First-principles data

Crystal	Space group	System	Method	Result
trigonal BaLaPd₂As₂	P3̄m1, trigonal	-	HSE	DOS within ~0.2 eV of E_F 0.215 states/eV per atom
rhombohedral KPtF₆	R3̄, rhombohedral	-	HSE	DOS within ~0.2 eV of E_F 0.784 states/eV per atom
C54-TiSi₂	-	+1% biaxial strain in the (010) plane	TASK	DOS within ~0.2 eV of E_F 0.326 states/eV per atom
trigonal CGeSi₄	P3m1, trigonal	-	r²SCAN	DOS within ~0.2 eV of E_F 0.098 states/eV per atom
tetragonal Sr₃CaMg₂	P4/mmm, tetragonal	-	HSE	DOS within ~0.2 eV of E_F 0.875 states/eV per atom
CsCl-type RuAl	-	-	WC	DOS within ~0.2 eV of E_F 0.781 states/eV per atom; mean Fermi velocity ⟨v_F⟩ 5.650 10⁵ m/s; directionally averaged bare plasma frequency 7.861 eV; directionally averaged resistivity–mean free path product 5.535 10⁻¹⁶ Ω m²
tetragonal YNb₂Ge₂	I4/mmm, tetragonal	on the lattice of YV2Ge2	rSCAN	DOS within ~0.2 eV of E_F 0.276 states/eV per atom
hexagonal NbS	P6̄m2, hexagonal	-	GW (G0W0@PBE)	DOS within ~0.2 eV of E_F 0.609 states/eV per atom; mean Fermi velocity ⟨v_F⟩ 6.064 10⁵ m/s
hexagonal ZrNiP	P6̄m2, hexagonal	-	HSE	DOS within ~0.2 eV of E_F 0.469 states/eV per atom; mean Fermi velocity ⟨v_F⟩ 4.843 10⁵ m/s
Ti3LiAl2	Cmmm	on the lattice of Ti3ZnAl2	r2SCAN+SOC	DOS within ~0.2 eV of E_F 0.989 states/eV per atom
HfPdAgAl	F-43m	on the lattice of HfPdAgIn	r²SCAN	DOS within ~0.2 eV of E_F 0.393 states/eV per atom; mean Fermi velocity ⟨v_F⟩ 5.442 10⁵ m/s; directionally averaged bare plasma frequency 4.225 eV; directionally averaged resistivity–mean free path product 16.13 10⁻¹⁶ Ω m²
rhombohedral Pt₃In₄	R3̄m, rhombohedral	-	HSE	DOS within ~0.2 eV of E_F 0.314 states/eV per atom
tetragonal Nb₃Ru₄Mo	P4/mmm, tetragonal	on the lattice of Nb3W4Mo	MGGAC	DOS within ~0.2 eV of E_F 1.497 states/eV per atom
Mo3AlGa2Sb3	Fmm2	-1.6% biaxial strain in the (100) plane	r²SCAN	DOS within ~0.2 eV of E_F 0.098 states/eV per atom; strain energy 10.83 meV/atom; avg. in-plane stress (+ = tension) -6.598 GPa
L12 NbZn₃	-	-	mBEEF	DOS within ~0.2 eV of E_F 0.330 states/eV per atom; mean Fermi velocity ⟨v_F⟩ 5.729 10⁵ m/s
orthorhombic W₂IrCo	Pmmm, orthorhombic	-	r2SCAN+rVV10	DOS within ~0.2 eV of E_F 0.505 states/eV per atom; mean Fermi velocity ⟨v_F⟩ 5.224 10⁵ m/s